DFT results

monoclinic (P21/c) Hf0.5Zr0.5O2 with Se on 3.12% of the anion sites (stress-free, one quasi-random Hf16Zr16O62Se2 cell) was studied in r2SCAN+rVV10 (remark: not checked against measurements), where its computed E_gap (counting any defect levels) equals 2.53 eV.